Within r2SCAN on r2SCAN+rVV10 geometries, a Cl atom (bonded to 3 Ru of the surface; one of 2 alike) of reacted WCl6 (split into Cl4W (on O and Ru) and 2 × Cl (on Ru)) on Ru(0001)-(2×2) with 0.25 ML of O in hcp sites (at a coverage of 0.99/nm²) (remark: other products may be lower) is found to have an atoms-in-molecules (AIM) charge on Cl in the ground state of -0.41 e, a QTAIM charge of Cl in the presence of the core hole, including the hole's charge of 0.01 e, an adsorbate's uptake of Bader electrons in response to core ionisation (overstates the charge transfer) of 0.65 and a full span of initial-state Cl 2p3/2 XPS shifts within the set of like atoms (highest − lowest) of 0.16 eV.
Within r2SCAN on r2SCAN+rVV10 geometries, a Cl atom (in C6H18Cl2GeSbSi2; bonded to Ge; accepting an H bond from O; one of 2 alike) of the adsorbed product of the step O-GeCl3* + Sb(SiMe3)3 → O-GeCl2(Sb(SiMe3)2)* + SiMe3Cl (earlier: GeCl4 binds at O-H and loses Cl as HCl) on α-cristobalite SiO2(101) with 4.9 single silanols per nm² (coverage 0.61 per nm²) (remark: the product may have lower forms; less sure, as electrons probably drifted into a level that the hole pulls down) is found to have a QTAIM charge of Cl in the presence of the core hole, including the hole's charge of 0.10 e and an adsorbate's uptake of Bader electrons in response to core ionisation (overstates the charge transfer) of 0.11.
an excess chlorine atom in a-Al₆₀Ti₄₀ (one structural model, energetically preferred site, distances to Ti: 2.42, 2.45, 2.45, 2.50 Å) was studied in r²SCAN (remark: a most stable site has a host atom moved to another place, and a lower one may have been missed; a learned potential made the glass), where its Bader charge on Cl equals -1.07 e, its approximate partial volume of Cl equals 16.2 Å3, its change in supercell magnetic moment upon Cl insertion equals -1.99 Bohr magnetons and its max. host atom displacement (Al moves most) equals 3.69 Å.
Within r²SCAN, the bound Cl–vacancy pair, with the vacancy on the N site, in Ti₂AlN (P6₃/mmc) (chlorine with 6 Ti in its first coordination shell) is found to have a Bader charge on Cl of -1.21 e and a Cl Bader volume of 15.5 Å3.
Within r2SCAN on r2SCAN+rVV10 geometries, a Cl atom (bonded to Ta; Cl-Ta 2.30 Å) of intact adsorbed TaCl5 on pristine β-Si₃N₄(0001) (at a coverage of 0.67/nm²) (remark: the surface is metastable, as it has a lower form; partly dissociated, with a bond stretched by over 18%; less sure, as electrons probably drifted into a level that the hole pulls down) is found to have a QTAIM charge of Cl in the presence of the core hole, including the hole's charge of 0.10 e and an adsorbate's uptake of Bader electrons in response to core ionisation (overstates the charge transfer) of 0.49.
A Cl atom (bonded to Hf of the surface) of reacted WCl6 (split into Cl5W (on Hf and O) and Cl (on Hf)) on HfO₂(-111) (monoclinic, hydroxylated, 2.3 terminal OH nm⁻² + 2.3 bridging OH nm⁻²) (at a coverage of 0.76/nm²) was studied in r2SCAN on r2SCAN+rVV10 geometries (remark: other products may be lower), where its atoms-in-molecules (AIM) charge on Cl in the ground state equals -0.69 e, its QTAIM charge of Cl in the presence of the core hole, including the hole's charge equals 0.04 e and its adsorbate's uptake of Bader electrons in response to core ionisation (overstates the charge transfer) equals 0.20.
A Cl atom (bonded to Cl) of intact adsorbed Cl2 on clean (10-10) surface of GaN (at a coverage of 1.01/nm²) was studied in r2SCAN on r2SCAN+rVV10 geometries (remark: at best metastable, as a reacted form is lower; less sure, as electrons probably drifted into a level that the hole pulls down), where its QTAIM charge of Cl in the presence of the core hole, including the hole's charge equals 0.20 e and its adsorbate's uptake of Bader electrons in response to core ionisation (overstates the charge transfer) equals 0.55.
A Cl atom (in Cl5Si2; bonded to Si; Cl-Si 2.08 Å) of reacted Si2Cl6 (split into Cl5Si2 (on Ge) and Cl (on Ge)) on clean Ge(100)-p(2×2) surface with asymmetric dimers (at a coverage of 0.78/nm²) was studied in r2SCAN on r2SCAN+rVV10 geometries (remark: other products may be lower), where its atoms-in-molecules (AIM) charge on Cl in the ground state equals -0.73 e, its QTAIM charge of Cl in the presence of the core hole, including the hole's charge equals -0.03 e and its adsorbate's uptake of Bader electrons in response to core ionisation (overstates the charge transfer) equals 0.21.
A Cl atom (bonded to 3 Pt of the surface) of the adsorbed product of the step SiH2Cl2 → SiH2Cl* + Cl* on pristine platinum (111) substrate (at a coverage of 0.94/nm²) was studied in r2SCAN on r2SCAN+rVV10 geometries (remark: the program warned about the relaxation's electronic state; the product may have lower forms), where its atoms-in-molecules (AIM) charge on Cl in the ground state equals -0.32 e, its QTAIM charge of Cl in the presence of the core hole, including the hole's charge equals 0.03 e and its adsorbate's uptake of Bader electrons in response to core ionisation (overstates the charge transfer) equals 0.68.
Within r2SCAN on r2SCAN+rVV10 geometries, a Cl atom (bonded to Si, and to Zn of the surface) of intact adsorbed SiH2Cl2 on hydroxyl-terminated wurtzite ZnO(0001) with bridging OH at a surface density of 5.6 nm⁻² (at a coverage of 0.92/nm²) (remark: the slab has an unscreened polarization field; at best metastable, as a reacted form is lower; a bond of the surface opens) is found to have an atoms-in-molecules (AIM) charge on Cl in the ground state of -0.74 e, a QTAIM charge of Cl in the presence of the core hole, including the hole's charge of -0.02 e and an adsorbate's uptake of Bader electrons in response to core ionisation (overstates the charge transfer) of 0.19.
Within r2SCAN on r2SCAN+rVV10 geometries, a surface Cl atom (bonded to Ru of the adsorbate; 2.3 Å above the adsorbate-free surface's top heavy atom) beside reacted RuO4 (split into ClO2Ru (with Cl from the slab, on Si) and 2 × O (on Si)) on Cl-terminated Si(111) (one Cl per top-layer Si atom) (at a coverage of 0.87/nm²) (remark: other products may be lower; less sure, as electrons probably drifted into a level that the hole pulls down) is found to have a QTAIM charge of Cl in the presence of the core hole, including the hole's charge of 0.14 e.
A Cl atom (bonded to Mo; Cl-Mo 2.28 Å) of intact adsorbed MoOCl4 on bare monoclinic-phase ZrO₂ (-111) substrate (at a coverage of 0.75/nm²) was studied in r2SCAN on r2SCAN+rVV10 geometries (remark: partly dissociated, with a bond stretched by over 18%), where its atoms-in-molecules (AIM) charge on Cl in the ground state equals -0.45 e, its QTAIM charge of Cl in the presence of the core hole, including the hole's charge equals 0.11 e and its adsorbate's uptake of Bader electrons in response to core ionisation (overstates the charge transfer) equals 0.23.
Within r2SCAN on r2SCAN+rVV10 geometries, a Cl atom (bonded to 3 Ag of the surface) of the adsorbed product of the step MoCl5 → MoCl4* + Cl* on pristine silver (111) substrate (at a coverage of 0.87/nm²) (remark: may be in another magnetic state; the product may have lower forms) is found to have an atoms-in-molecules (AIM) charge on Cl in the ground state of -0.53 e, a QTAIM charge of Cl in the presence of the core hole, including the hole's charge of 0.01 e and an adsorbate's uptake of Bader electrons in response to core ionisation (overstates the charge transfer) of 0.67.
Within r²SCAN, a Clᵢ center in niobium carbide (NbC) (Fm-3m) (another low-energy configuration, substitutional Cl on the C sublattice with the ejected C left off-lattice, Cl with 6 Nb and 13 C neighbors and 0.10 Å from the closest C site of the perfect crystal) is found to have a Bader charge on Cl of -0.85 e and a Cl Bader volume of 15.5 Å3.
A Cl atom (bonded to Si, and to Al of the surface; Cl-Si 2.09 Å, Cl-surface Al 2.38 Å) of intact adsorbed SiCl4 on AlN(0001) with 3/4 ML of F (1 ML = one per top-layer Al atom) (at a coverage of 1.00/nm²) was studied in r2SCAN on r2SCAN+rVV10 geometries (remark: the slab has an unscreened polarization field; at best metastable, as a reacted form is lower; a bond of the surface opens), where its atoms-in-molecules (AIM) charge on Cl in the ground state equals -0.71 e, its QTAIM charge of Cl in the presence of the core hole, including the hole's charge equals -0.04 e and its adsorbate's uptake of Bader electrons in response to core ionisation (overstates the charge transfer) equals 0.18.
A Cl atom (in Cl4Ta; bonded to Ta; one of 2 alike) of the adsorbed product of the step TaCl5 → TaCl4* + Cl* on bare Al(111) (coverage 0.91 per nm²) was studied in r2SCAN on r2SCAN+rVV10 geometries (remark: the product may have lower forms), where its atoms-in-molecules (AIM) charge on Cl in the ground state equals -0.59 e, its QTAIM charge of Cl in the presence of the core hole, including the hole's charge equals -0.01 e and its adsorbate's uptake of Bader electrons in response to core ionisation (overstates the charge transfer) equals 0.83.
A Cl atom (bonded to Ga, and to Al of the surface; one of 3 alike) of intact adsorbed GaCl3 on clean α-Al₂O₃(0001) (at a coverage of 0.73/nm²) was studied in r2SCAN on r2SCAN+rVV10 geometries, where its atoms-in-molecules (AIM) charge on Cl in the ground state equals -0.70 e, its QTAIM charge of Cl in the presence of the core hole, including the hole's charge equals 0.03 e and its adsorbate's uptake of Bader electrons in response to core ionisation (overstates the charge transfer) equals 0.21.
Within r2SCAN on r2SCAN+rVV10 geometries, a Cl atom (bonded to In of the surface; accepting an H bond from O) of reacted HCl (split into Cl (on In) and H (on O)) on hydroxylated bixbyite In₂O₃(111) surface with 3.4 bridging OH groups per nm² (at a coverage of 0.56/nm²) (remark: other products may be lower) is found to have an atoms-in-molecules (AIM) charge on Cl in the ground state of -0.70 e, a QTAIM charge of Cl in the presence of the core hole, including the hole's charge of 0.02 e and an adsorbate's uptake of Bader electrons in response to core ionisation (overstates the charge transfer) of 0.28.